Relaxed structures from a DFT study of these cases:
- an O vacancy with 2 N in place of 2 O beside it near the interface of amorphous Al2O3 on amorphous SiO2
- an O vacancy near the interface of amorphous Al2O3 on amorphous SiO2

They can include metastable forms and reference structures, such as a clean host or a free molecule. Learned potentials proposed many of the starting structures, and made any amorphous part.

A periodic cell (Al52N2O145Si35), relaxed in r2SCAN:
234
Lattice="11 0 0 0 11 0 0 0 24.3453" pbc="T T T"
Al 5.349 1.02 0.136
Al 2.386 8.427 0.053
Al 2.49 2.927 0.155
O 2.881 6.354 0.217
Si 7.117 7.436 0.246
O 1.037 1.964 0.361
Si 8.895 5.176 0.418
O 4.189 8.728 0.357
O 4.071 2.184 0.511
Al 5.993 4.834 0.585
O 2.375 10.311 0.591
Al 0.868 0.227 0.752
Al 10.513 2.83 0.845
O 7.645 4.366 1.138
O 9.44 1.551 1.167
O 6.059 6.562 1.177
Al 9.841 7.78 1.228
O 8.082 8.332 1.241
Al 3.826 10.036 1.615
O 5.133 0.212 1.738
O 9.533 6.06 1.657
O 1.862 8.013 1.702
O 2.621 3.711 1.786
Al 2.378 6.331 1.951
O 5.428 4.13 2.076
Al 4.163 2.971 2.187
O 10.912 3.56 2.401
O 0.614 10.878 2.501
Al 8.505 1.292 2.561
O 10.505 8.554 2.593
Al 7.399 9.121 2.823
O 7.497 10.86 2.768
Al 5.422 6.791 2.918
Al 1.25 9.204 2.881
Al 7.125 4.129 3.003
Al 10.308 5.161 3.002
O 1.178 5.553 2.964
O 5.793 8.479 2.953
O 7.082 2.294 3.096
Al 1.502 3.706 3.225
O 3.679 6.448 3.201
O 3.053 9.899 3.178
Al 5.924 0.883 3.265
O 4.411 2.016 3.636
O 8.749 4.406 3.695
Al 0.316 0.88 3.915
O 1.638 2.018 3.925
O 6.346 5.622 3.93
O 9.607 1.395 3.957
O 8.377 8.415 4.08
O 10.162 6.292 4.331
Al 10.172 8.018 4.324
O 2.767 4.089 4.456
O 0.937 8.558 4.515
Al 3.868 10.278 4.694
O 5.545 10.848 4.662
Al 3.029 5.776 4.811
Al 3.16 2.343 4.996
Al 9.425 2.43 5.385
O 10.857 3.442 5.367
Al 9.146 5.223 5.367
O 0.225 10.905 5.447
O 3.484 8.742 5.523
O 2.985 0.532 5.591
Al 6.228 5.944 5.76
Al 7.866 8.235 5.783
O 4.402 5.761 5.869
O 7.988 6.411 5.992
Al 1.813 8.322 5.974
O 8.387 3.682 6.065
O 7.928 10.054 6.111
O 1.983 6.59 6.173
O 6.098 7.741 6.155
O 9.809 8.365 6.202
Al 6.444 0.033 6.278
Al 9.652 10.486 6.434
Al 1.582 0.156 6.572
O 6.524 1.692 6.592
O 9.51 1.297 6.721
O 3.542 2.962 6.694
O 10.292 5.553 6.769
Al 4.627 8.422 6.792
Al 0.003 3.998 7.003
O 6.113 4.592 7.008
Al 7.133 3.167 7.143
O 5.321 10.002 7.103
Al 4.364 4.533 7.289
O 1.668 9.525 7.344
Al 9.844 7.026 7.647
O 1.284 1.469 7.68
O 1.573 4.249 7.677
Al 1.863 5.955 7.912
Al 2.513 2.796 8.231
O 10.065 10.52 8.173
Al 10.531 1.341 8.363
O 10.176 3.172 8.357
O 3.573 5.827 8.38
O 0.49 7.025 8.487
O 3.933 8.616 8.457
O 8.815 8.27 8.641
O 8.745 5.82 8.767
Al 5.572 9.562 8.831
O 7.108 10.555 8.787
O 7.456 3.346 8.935
O 4.339 3.578 8.99
Al 2.416 9.361 9.001
Al 8.712 9.978 9.154
Al 9.043 4.154 9.289
Al 7.783 7.121 9.439
O 6.228 7.985 9.638
Al 5.922 3.618 9.827
O 4.999 10.911 9.788
O 1.974 2.732 9.937
O 2.458 10.813 9.991
Al 3.768 5.294 10.149
N 10.854 0.978 10.207
O 1.727 5.467 10.166
Al 0.672 6.914 10.269
O 1.914 8.214 10.336
O 5.658 5.254 10.443
Al 6.646 0.347 10.488
Al 1.599 1.228 10.802
O 9.794 4.206 10.877
N 8.391 10.733 10.856
O 6.177 2.28 11.024
O 4.02 6.857 11.129
O 7.789 6.779 11.155
Al 5.872 6.967 11.233
O 10.312 7.435 11.189
Al 3.978 10.742 11.186
Si 9.765 0.469 11.296
Al 1.52 3.952 11.255
O 3.333 4.145 11.658
Si 2.931 7.949 11.653
O 3.637 9.285 12.03
O 5.722 10.893 12
O 3.098 0.977 12.091
O 0.983 2.382 12.232
Si 9.058 7.141 12.154
O 7.654 3.958 12.267
Si 9.225 4.343 12.392
Si 6.523 2.884 12.561
O 0.914 4.935 12.604
O 10.095 0.72 12.847
O 1.966 7.331 12.769
O 6.027 7.739 12.814
O 9.302 5.814 13.032
O 5.331 3.739 13.238
Si 3.733 3.996 13.247
O 8.584 8.31 13.153
Si 10.843 2.089 13.372
O 9.8 3.288 13.441
Si 6.09 0.23 13.532
O 6.964 1.619 13.468
Si 1.67 5.941 13.578
Si 3.252 1.121 13.723
Si 7.082 8.408 13.826
O 3.102 2.707 14.014
O 3.135 5.301 14.005
O 4.684 0.586 14.246
O 6.852 9.994 14.182
O 2.142 0.217 14.46
O 0.742 6.342 14.813
O 0.224 1.82 14.908
O 7.078 7.696 15.278
Si 1.093 0.659 15.618
O 0.224 10.421 16.135
Si 0.022 6.513 16.23
O 10.4 8.001 16.407
O 9.827 5.44 16.461
O 1.9 1.29 16.841
Si 6.887 7.823 16.874
Si 10.704 9.355 17.237
O 1.155 6.286 17.349
O 5.425 7.247 17.262
O 7.087 9.405 17.323
O 8.184 1.174 17.612
O 7.835 6.729 17.597
O 1.722 3.731 17.687
Si 8.874 5.514 17.78
O 3.222 8.289 17.906
O 8.229 4.006 17.968
O 9.448 9.946 18.039
Si 7.974 10.575 18.084
Si 1.901 2.207 18.151
Si 1.88 5.218 18.296
O 3.441 5.661 18.31
Si 4.236 7.087 18.311
O 0.748 9.027 18.408
Si 8.04 2.51 18.599
O 3.322 2.014 18.905
O 9.787 6.047 19.016
Si 2.234 8.989 18.969
O 0.768 1.674 19.206
O 6.546 2.281 19.223
O 2.699 10.493 19.222
O 7.308 10.764 19.564
O 1.137 5.187 19.746
Si 3.358 0.763 19.94
O 9.077 2.413 19.868
O 4.724 7.27 19.863
Si 6.362 0.955 20.162
O 4.863 0.402 20.259
Si 10.696 5.705 20.314
O 2.332 8.113 20.331
Si 0.809 1.367 20.817
O 9.727 4.683 21.103
Si 3.659 7.534 21.069
O 2.386 1.149 21.203
Si 9.619 3.107 21.246
O 10.922 0.117 21.299
O 0.023 6.803 21.416
O 0.135 2.62 21.572
O 6.667 1.373 21.661
O 3.362 6.214 21.934
O 4.288 8.657 22.045
O 9.929 8.948 22.123
O 8.649 2.768 22.486
Si 0.03 7.861 22.621
Si 10.084 10.486 22.553
O 8.631 0.153 22.767
Si 7.733 1.487 22.852
O 1.535 8.367 22.92
O 2.481 4.086 23.261
Si 3.423 5.38 23.316
Si 5.046 9.173 23.344
O 5.125 10.746 23.363
O 6.456 8.38 23.5
O 4.957 4.924 23.599
O 8.002 6.254 23.88
O 10.827 10.502 23.971
O 10.51 7.361 24.068
O 6.883 1.741 24.198
O 10.011 4.204 24.225

A periodic cell (Al52N2O145Si35), relaxed in r2SCAN:
234
Lattice="11 0 0 0 11 0 0 0 24.3453" pbc="T T T"
Al 2.416 8.375 0.056
Al 5.364 0.975 0.159
Al 2.516 2.9 0.172
O 2.896 6.314 0.22
Si 7.148 7.39 0.26
O 1.07 1.931 0.39
Si 8.915 5.12 0.427
O 4.225 8.654 0.359
O 4.085 2.136 0.538
Al 6.015 4.791 0.605
O 2.439 10.259 0.608
Al 0.942 0.185 0.756
Al 10.531 2.777 0.863
O 9.437 1.518 1.188
O 7.666 4.321 1.159
O 6.085 6.521 1.192
Al 9.872 7.733 1.248
O 8.113 8.287 1.258
Al 3.892 9.95 1.638
O 9.569 6.008 1.657
O 1.893 7.974 1.708
O 5.164 0.17 1.77
O 2.652 3.69 1.8
Al 2.401 6.289 1.962
O 5.451 4.08 2.094
Al 4.183 2.926 2.209
O 10.933 3.52 2.413
O 0.663 10.837 2.501
Al 8.521 1.258 2.59
O 10.545 8.512 2.612
Al 7.424 9.081 2.831
O 7.511 10.824 2.817
Al 5.44 6.776 2.929
O 5.796 8.476 2.917
Al 1.29 9.159 2.896
Al 7.142 4.095 3.021
Al 10.323 5.117 3.02
O 1.192 5.521 2.97
O 7.098 2.254 3.139
Al 1.524 3.681 3.234
O 3.697 6.428 3.217
O 3.096 9.842 3.201
Al 5.946 0.84 3.305
O 4.433 1.97 3.663
O 8.765 4.363 3.714
Al 0.349 0.848 3.906
O 1.663 1.994 3.936
O 6.375 5.604 3.925
O 9.641 1.362 3.966
O 8.401 8.371 4.082
O 10.171 6.253 4.34
Al 10.222 7.977 4.339
O 2.785 4.068 4.465
O 1.019 8.504 4.53
Al 3.873 10.273 4.708
Al 3.04 5.756 4.837
O 5.562 10.818 4.752
Al 3.178 2.337 5.02
Al 9.456 2.4 5.395
O 10.865 3.436 5.384
Al 9.158 5.184 5.388
O 0.283 10.863 5.425
O 3.023 0.533 5.615
O 3.577 8.819 5.673
Al 6.238 5.928 5.75
Al 7.899 8.211 5.792
O 4.423 5.726 5.867
O 8.008 6.386 6.028
O 6.107 7.74 6.039
Al 1.885 8.319 6.017
O 8.392 3.627 6.085
O 8.002 10.05 6.101
O 2.025 6.587 6.203
O 9.865 8.356 6.165
Al 6.506 10.985 6.306
Al 9.731 10.418 6.414
Al 1.606 0.162 6.576
O 9.579 1.246 6.707
O 3.568 2.953 6.711
O 6.583 1.603 6.772
O 10.303 5.533 6.775
Al 4.779 8.48 6.902
Al 0.003 3.978 7.032
O 6.126 4.559 6.981
Al 7.141 3.148 7.195
Al 4.383 4.53 7.301
O 1.672 9.543 7.363
O 5.779 9.855 7.416
Al 9.852 7.014 7.631
O 1.288 1.489 7.652
O 1.584 4.242 7.67
Al 1.873 5.943 7.964
Al 2.516 2.795 8.235
O 10.069 10.446 8.162
Al 10.518 1.308 8.341
O 10.158 3.162 8.391
O 3.598 5.817 8.395
O 0.493 7.067 8.461
O 8.724 8.265 8.485
O 3.943 8.712 8.505
O 8.825 5.819 8.819
O 7.403 3.416 8.973
O 4.334 3.569 9.018
Al 2.41 9.414 9.015
Al 5.608 9.344 9.137
Al 8.68 9.996 9.142
Al 9.012 4.136 9.335
Al 7.746 7.101 9.361
O 6.036 7.541 9.437
O 5.116 0.019 9.717
O 1.975 2.77 9.947
Al 5.894 3.578 9.902
O 2.558 10.893 9.939
N 8.339 0.77 10.007
O 7.158 9.684 9.975
N 0.015 0.905 10.13
O 1.688 5.488 10.083
Al 3.765 5.254 10.161
Al 0.647 6.961 10.241
O 1.894 8.256 10.34
Al 6.645 0.404 10.573
O 5.606 5.145 10.603
Al 1.65 1.251 10.806
Si 9.64 1.012 10.944
O 9.621 4.094 10.988
O 3.974 6.814 11.128
O 7.761 6.826 11.096
O 10.27 7.54 11.117
Al 4.029 10.841 11.105
O 6.118 2.381 11.197
Al 1.478 3.996 11.235
Al 5.851 6.853 11.213
Si 2.959 7.979 11.618
O 3.256 4.152 11.702
O 3.777 9.295 11.823
O 5.725 10.984 12.046
O 3.066 0.977 12.091
Si 9.012 7.245 12.079
O 0.896 2.422 12.233
O 9.599 1.2 12.532
Si 9.163 4.433 12.521
O 0.861 5.124 12.462
O 7.606 4.026 12.608
Si 6.437 2.963 12.729
O 2.028 7.462 12.819
O 5.991 7.698 12.776
O 9.27 5.959 13.001
O 8.505 8.444 13.038
Si 10.676 2.182 13.309
Si 3.622 4.013 13.3
O 5.216 3.802 13.38
Si 1.602 6.047 13.533
Si 6.004 0.269 13.61
O 6.83 1.676 13.644
O 9.938 3.559 13.62
Si 3.161 1.117 13.731
Si 7.021 8.42 13.777
O 2.986 2.697 14.03
O 2.984 5.305 14.042
O 6.742 9.985 14.197
O 4.567 0.555 14.282
O 2.049 0.186 14.425
O 10.93 1.523 14.745
O 0.615 6.432 14.732
O 7.09 7.681 15.219
Si 0.949 0.574 15.55
Si 10.96 6.502 16.189
O 0.24 10.285 16.161
O 9.806 5.389 16.441
O 10.28 7.95 16.463
O 1.665 1.374 16.729
Si 6.884 7.809 16.816
O 1.153 6.287 17.245
O 5.401 7.291 17.21
Si 10.667 9.281 17.29
O 7.121 9.385 17.266
O 7.788 6.682 17.544
O 8.162 1.157 17.601
O 1.7 3.76 17.652
Si 8.846 5.489 17.754
O 3.216 8.324 17.928
O 8.202 3.985 17.96
Si 1.815 2.222 18.074
O 9.45 9.954 18.088
Si 7.963 10.557 18.068
Si 1.866 5.251 18.236
O 3.427 5.689 18.255
Si 4.233 7.108 18.282
O 0.704 8.904 18.454
Si 8.015 2.49 18.59
O 3.268 1.944 18.738
O 9.754 6.057 18.982
Si 2.198 8.96 19.003
O 0.718 1.735 19.186
O 6.527 2.26 19.226
O 2.572 10.49 19.252
O 7.254 10.724 19.527
O 1.125 5.25 19.688
O 4.738 7.242 19.836
Si 3.308 0.776 19.863
O 9.055 2.396 19.854
Si 6.324 0.918 20.137
O 4.809 0.4 20.184
Si 10.679 5.731 20.276
O 2.357 8.083 20.356
Si 0.795 1.399 20.791
O 2.392 1.26 21.134
O 9.733 4.684 21.056
Si 3.694 7.495 21.063
Si 9.571 3.117 21.227
O 0.003 0.085 21.27
O 10.995 6.816 21.398
O 0.061 2.586 21.597
O 6.636 1.268 21.652
O 3.402 6.174 21.934
O 4.338 8.608 22.042
O 9.946 8.965 22.139
O 8.528 2.84 22.426
Si 10.145 10.508 22.538
Si 0.033 7.856 22.623
O 8.72 0.238 22.732
Si 7.717 1.493 22.818
O 1.549 8.33 22.93
O 2.508 4.047 23.266
Si 3.449 5.343 23.32
Si 5.08 9.119 23.353
O 5.141 10.691 23.396
O 6.498 8.34 23.512
O 4.979 4.885 23.618
O 8.023 6.202 23.894
O 10.89 10.516 23.953
O 10.511 7.349 24.068
O 6.881 1.713 24.179
O 10.018 4.137 24.227

A periodic cell (Al52N2O145Si35, charge +1, net moment 1 μB), relaxed in r2SCAN:
234
Lattice="11 0 0 0 11 0 0 0 24.3453" pbc="T T T"
Al 2.401 8.402 0.028
Al 5.365 1.012 0.121
Al 2.508 2.916 0.129
O 2.889 6.349 0.192
Si 7.131 7.429 0.228
O 1.054 1.958 0.347
O 4.202 8.715 0.345
Si 8.913 5.172 0.403
O 4.087 2.173 0.499
Al 6.011 4.827 0.571
O 2.38 10.297 0.574
Al 0.876 0.219 0.721
Al 10.529 2.823 0.822
O 7.664 4.36 1.13
O 9.457 1.545 1.154
O 6.079 6.555 1.169
Al 9.854 7.776 1.207
O 8.094 8.325 1.229
O 9.546 6.056 1.648
Al 3.834 10.028 1.582
O 5.141 0.201 1.73
O 1.874 7.999 1.683
O 2.644 3.709 1.764
Al 2.395 6.319 1.923
O 5.449 4.121 2.07
Al 4.182 2.96 2.167
O 10.929 3.554 2.384
Al 8.512 1.277 2.535
O 0.624 10.872 2.476
O 10.515 8.55 2.577
Al 7.418 9.105 2.808
Al 1.26 9.2 2.841
O 7.5 10.849 2.77
Al 5.45 6.785 2.903
Al 7.145 4.119 2.982
Al 10.333 5.159 2.98
O 1.206 5.546 2.961
O 5.812 8.473 2.961
O 7.097 2.282 3.099
Al 5.937 0.871 3.243
Al 1.523 3.691 3.19
O 3.705 6.44 3.173
O 3.067 9.89 3.156
O 4.423 2 3.624
O 8.773 4.386 3.685
Al 0.326 0.876 3.884
O 9.611 1.371 3.936
O 1.657 2.002 3.898
O 6.381 5.619 3.928
O 8.391 8.414 4.081
O 10.168 6.289 4.313
Al 10.195 8.017 4.301
O 2.775 4.07 4.436
O 0.973 8.569 4.486
Al 3.865 10.304 4.653
O 5.551 10.858 4.683
Al 3.047 5.758 4.754
Al 3.164 2.342 4.976
Al 9.423 2.42 5.347
Al 9.138 5.219 5.329
O 10.876 3.386 5.364
O 0.244 10.909 5.431
O 3.002 0.539 5.596
O 3.55 8.819 5.584
O 4.415 5.705 5.824
Al 6.232 5.944 5.752
Al 7.882 8.238 5.786
Al 1.866 8.34 5.932
O 8.378 3.669 6.042
O 8.01 6.411 6.015
O 2.007 6.602 6.099
O 6.101 7.737 6.134
O 7.963 10.067 6.109
Al 6.488 0.052 6.228
O 9.845 8.374 6.168
Al 9.688 10.46 6.399
Al 1.59 0.157 6.559
O 9.501 1.28 6.692
O 6.529 1.671 6.705
O 3.532 2.958 6.691
O 10.295 5.521 6.731
Al 4.714 8.513 6.842
Al 10.994 3.969 6.981
Al 7.145 3.18 7.149
O 6.116 4.606 7.054
Al 4.345 4.545 7.26
O 1.665 9.515 7.325
O 5.596 9.981 7.258
Al 9.81 6.989 7.579
O 1.265 1.453 7.69
O 1.556 4.251 7.666
Al 1.847 5.968 7.8
Al 2.493 2.804 8.218
O 10.073 10.512 8.156
Al 10.484 1.341 8.296
O 10.164 3.152 8.345
O 3.537 5.86 8.341
O 0.476 7.001 8.441
O 8.678 8.226 8.455
O 3.96 8.702 8.481
O 8.765 5.798 8.778
O 7.46 3.339 8.954
O 4.296 3.617 8.986
Al 2.377 9.328 8.981
Al 5.615 9.577 8.973
Al 8.821 9.838 9.187
Al 9.061 4.14 9.304
O 7.228 10.65 9.321
Al 7.772 7.091 9.431
O 4.813 0.011 9.691
O 6.232 8.005 9.678
Al 5.906 3.718 9.758
O 1.926 2.71 9.926
O 2.315 10.762 10.018
Al 3.718 5.31 10.121
N 10.727 0.993 10.227
O 1.737 5.431 10.191
Al 0.673 6.857 10.218
O 1.902 8.168 10.308
Al 6.281 0.651 10.415
O 5.645 5.308 10.399
Al 1.566 1.228 10.798
O 9.848 4.149 10.874
N 9.242 9.771 10.941
O 6.053 2.364 10.985
O 4.007 6.845 11.131
O 7.781 6.764 11.149
Al 3.849 10.708 11.139
Al 5.865 6.975 11.247
O 10.331 7.232 11.185
Al 1.5 3.943 11.267
Si 9.939 0.128 11.417
Si 2.898 7.913 11.644
O 3.327 4.122 11.653
O 5.727 10.889 11.901
O 3.619 9.258 11.999
O 3.065 0.974 12.061
O 7.644 3.939 12.139
O 0.911 2.324 12.196
Si 9.063 7.089 12.151
Si 9.221 4.298 12.367
Si 6.489 2.937 12.542
O 0.908 4.858 12.659
O 1.933 7.298 12.754
O 6.021 7.738 12.82
O 10.113 0.62 12.918
O 9.259 5.748 13.037
O 5.332 3.791 13.249
Si 3.719 4.012 13.245
O 8.599 8.229 13.192
O 6.942 1.618 13.356
Si 10.807 2.048 13.386
O 9.709 3.194 13.41
Si 6.086 0.216 13.456
Si 1.641 5.922 13.595
Si 3.236 1.115 13.7
Si 7.092 8.386 13.829
O 3.108 2.699 13.985
O 3.123 5.306 14.011
O 6.887 10.003 14.081
O 4.68 0.558 14.163
O 2.13 0.218 14.441
O 0.709 6.347 14.812
O 0.235 1.835 14.91
O 7.052 7.734 15.296
Si 1.098 0.661 15.625
O 0.217 10.433 16.133
Si -0.001 6.52 16.24
O 10.393 8.015 16.41
O 9.796 5.455 16.459
O 1.931 1.29 16.825
Si 6.867 7.843 16.896
Si 10.693 9.368 17.243
O 1.139 6.276 17.343
O 5.406 7.249 17.251
O 7.062 9.425 17.338
O 8.158 1.189 17.612
O 7.822 6.751 17.608
O 1.716 3.721 17.673
Si 8.851 5.525 17.787
O 3.193 8.271 17.886
O 8.203 4.019 17.968
O 9.432 9.964 18.03
Si 1.907 2.202 18.146
Si 7.959 10.593 18.096
Si 1.868 5.207 18.289
O 3.429 5.65 18.299
Si 4.216 7.079 18.298
O 0.737 9.049 18.413
Si 8.019 2.524 18.605
O 3.321 2.015 18.911
O 9.775 6.046 19.017
Si 2.23 8.99 18.959
O 0.765 1.651 19.181
O 6.53 2.294 19.236
O 2.725 10.487 19.194
O 7.308 10.782 19.581
O 1.124 5.168 19.736
O 4.715 7.272 19.843
Si 3.358 0.755 19.937
O 9.067 2.422 19.863
Si 6.356 0.97 20.179
O 4.86 0.408 20.281
Si 10.689 5.696 20.31
O 2.329 8.118 20.323
Si 0.798 1.353 20.796
O 9.721 4.682 21.11
Si 3.657 7.533 21.053
O 2.37 1.121 21.193
Si 9.623 3.104 21.241
O 10.894 0.115 21.279
O 0.034 6.796 21.403
O 0.144 2.619 21.545
O 6.661 1.396 21.677
O 3.37 6.208 21.915
O 4.291 8.649 22.035
O 9.927 8.934 22.114
O 8.676 2.748 22.496
Si 10.073 10.475 22.537
Si 0.036 7.854 22.605
O 8.615 0.129 22.764
Si 7.743 1.479 22.856
O 1.539 8.365 22.904
O 2.497 4.076 23.24
Si 3.436 5.372 23.291
Si 5.057 9.162 23.327
O 5.136 10.735 23.358
O 6.468 8.37 23.484
O 4.968 4.919 23.592
O 8.014 6.245 23.868
O 10.825 10.499 23.951
O 10.524 7.347 24.054
O 6.904 1.729 24.215
O 10.032 4.204 24.215

A periodic cell (Al52N2O145Si35, charge +1, net moment 1 μB), relaxed in r2SCAN:
234
Lattice="11 0 0 0 11 0 0 0 24.3453" pbc="T T T"
Al 2.408 8.384 0.035
Al 5.361 1.003 0.142
Al 2.52 2.922 0.161
O 2.894 6.329 0.199
Si 7.157 7.42 0.248
O 4.215 8.675 0.349
O 1.075 1.958 0.388
Si 8.933 5.155 0.424
O 4.084 2.162 0.54
Al 6.035 4.813 0.593
O 2.414 10.274 0.597
Al 0.921 0.213 0.738
Al 10.543 2.817 0.85
O 9.455 1.556 1.177
O 7.686 4.354 1.169
O 6.093 6.547 1.174
Al 9.885 7.754 1.226
O 8.127 8.307 1.252
Al 3.88 9.991 1.6
O 9.582 6.033 1.669
O 1.878 7.981 1.688
O 5.167 0.192 1.755
O 2.655 3.733 1.789
Al 2.403 6.301 1.935
O 5.466 4.11 2.09
Al 4.189 2.965 2.198
O 10.948 3.575 2.402
O 0.662 10.875 2.494
Al 8.53 1.291 2.568
O 10.542 8.551 2.588
Al 7.443 9.115 2.809
O 7.524 10.858 2.798
Al 5.454 6.806 2.896
O 5.826 8.496 2.92
Al 1.293 9.194 2.854
Al 7.152 4.125 3.011
Al 10.333 5.152 3.039
O 1.226 5.563 3.031
O 7.111 2.285 3.138
Al 1.536 3.71 3.228
O 3.714 6.459 3.172
O 3.098 9.87 3.171
Al 5.957 0.866 3.277
O 4.437 1.992 3.647
O 8.774 4.371 3.749
Al 0.349 0.878 3.898
O 9.651 1.413 3.948
O 6.39 5.645 3.916
O 1.654 2.033 3.954
O 8.42 8.454 4.097
O 10.145 6.313 4.339
Al 10.225 8.038 4.316
O 2.819 4.09 4.446
O 1.009 8.567 4.501
Al 3.882 10.313 4.668
O 5.577 10.836 4.723
Al 3.023 5.796 4.757
Al 3.192 2.368 5.004
Al 9.438 2.498 5.335
O 10.855 3.533 5.373
Al 9.138 5.26 5.397
O 0.292 10.908 5.434
O 3.047 0.569 5.607
O 3.569 8.87 5.647
Al 6.212 5.995 5.722
O 4.39 5.799 5.831
Al 7.886 8.265 5.784
O 7.985 6.45 6.046
O 6.095 7.805 6.024
Al 1.883 8.378 5.973
O 8.395 3.699 6.125
O 2.001 6.637 6.14
O 9.894 8.423 6.185
O 8.011 10.086 6.162
Al 6.501 0.023 6.276
Al 9.747 10.467 6.414
Al 1.631 0.204 6.564
O 9.566 1.311 6.646
O 6.547 1.652 6.699
O 3.554 3.008 6.706
O 10.286 5.629 6.792
O 6.087 4.619 6.948
Al 4.765 8.541 6.878
Al 10.996 4.077 7.01
Al 7.076 3.194 7.133
Al 4.349 4.6 7.251
O 1.679 9.578 7.354
O 5.748 9.923 7.398
O 1.296 1.544 7.631
Al 9.923 7.134 7.633
O 1.566 4.301 7.695
Al 1.894 6.013 7.857
Al 10.508 1.416 8.216
Al 2.519 2.85 8.237
O 10.119 10.565 8.191
O 10.139 3.238 8.352
O 3.586 5.882 8.367
O 0.558 7.096 8.467
O 3.951 8.741 8.498
O 8.821 8.325 8.558
O 7.306 3.432 8.924
O 8.856 5.819 8.921
O 4.251 3.62 9.032
Al 2.41 9.414 9.007
Al 5.62 9.392 9.11
Al 8.723 10.114 9.171
Al 8.909 4.112 9.252
Al 7.785 7.157 9.366
O 6.074 7.605 9.432
O 5.074 0.031 9.738
Al 5.824 3.598 9.903
O 7.18 9.781 9.921
N 8.347 0.904 9.977
O 1.939 2.745 9.969
O 2.475 10.867 9.995
N 10.932 1.232 10.073
Al 3.747 5.319 10.143
O 1.74 5.481 10.17
Al 0.707 6.961 10.247
O 1.924 8.267 10.344
Al 6.648 0.449 10.554
O 5.597 5.183 10.575
Al 1.653 1.228 10.863
Si 9.49 1.641 10.898
O 9.377 3.478 10.99
O 3.996 6.859 11.126
O 7.763 6.863 11.091
O 10.311 7.532 11.096
O 6.092 2.419 11.214
Al 5.865 6.886 11.2
Al 4.031 10.817 11.153
Al 1.578 3.973 11.278
Si 2.949 7.981 11.65
O 3.309 4.123 11.749
O 3.719 9.311 11.934
Si 9.057 7.182 12.041
O 5.748 10.971 12.032
O 3.09 0.983 12.112
O 0.893 2.321 12.257
O 9.573 1.225 12.458
O 0.857 4.979 12.514
Si 9.106 4.233 12.569
O 7.54 4.029 12.712
O 9.379 5.774 12.737
Si 6.378 2.939 12.777
O 1.971 7.369 12.766
O 6.015 7.71 12.767
O 8.579 8.274 13.121
Si 10.673 2.057 13.345
Si 3.603 3.988 13.367
O 5.193 3.771 13.473
Si 1.554 5.984 13.549
Si 6.04 0.224 13.604
O 6.84 1.647 13.638
O 9.945 3.453 13.669
Si 3.186 1.081 13.765
Si 7.063 8.369 13.793
O 2.968 2.658 14.069
O 2.945 5.28 14.089
O 6.828 9.958 14.155
O 4.604 0.514 14.28
O 2.086 0.135 14.448
O 10.89 1.336 14.739
O 0.528 6.411 14.696
O 7.074 7.65 15.236
Si 0.978 0.486 15.581
Si 10.917 6.474 16.184
O 0.333 10.187 16.221
O 9.755 5.368 16.426
O 10.243 7.918 16.483
O 1.645 1.38 16.711
Si 6.863 7.799 16.834
O 1.142 6.247 17.193
O 5.367 7.302 17.191
Si 10.659 9.227 17.334
O 7.114 9.374 17.267
O 8.144 1.145 17.6
O 7.75 6.664 17.566
O 1.69 3.744 17.65
Si 8.812 5.471 17.757
O 3.172 8.305 17.925
O 8.168 3.97 17.957
Si 1.801 2.207 18.073
O 9.445 9.955 18.081
Si 7.954 10.548 18.074
Si 1.856 5.239 18.218
O 3.415 5.679 18.236
Si 4.208 7.103 18.27
O 0.658 8.823 18.522
Si 7.99 2.476 18.593
O 3.255 1.919 18.729
O 9.743 6.039 18.963
Si 2.17 8.937 19.019
O 0.7 1.718 19.177
O 6.502 2.24 19.223
O 2.534 10.477 19.228
O 7.245 10.712 19.533
O 1.12 5.264 19.669
O 9.037 2.393 19.85
O 4.737 7.242 19.814
Si 3.288 0.749 19.853
Si 6.301 0.901 20.137
O 4.79 0.367 20.177
Si 10.672 5.733 20.26
O 2.366 8.084 20.377
Si 0.778 1.38 20.783
O 9.741 4.681 21.049
O 2.374 1.235 21.124
Si 3.713 7.497 21.054
Si 9.564 3.116 21.218
O 10.98 0.069 21.263
O 10.983 6.83 21.372
O 0.05 2.571 21.59
O 6.612 1.27 21.651
O 3.423 6.176 21.923
O 4.358 8.61 22.033
O 9.916 8.96 22.158
O 8.52 2.849 22.418
Si 10.121 10.507 22.536
Si 0.021 7.855 22.608
O 8.7 0.242 22.727
Si 7.705 1.504 22.805
O 1.531 8.346 22.919
O 2.51 4.06 23.251
Si 3.458 5.351 23.307
Si 5.078 9.142 23.344
O 5.109 10.715 23.393
O 6.506 8.385 23.517
O 4.983 4.889 23.62
O 8.029 6.226 23.891
O 10.864 10.528 23.954
O 10.516 7.324 24.054
O 6.881 1.734 24.176
O 10.029 4.172 24.213
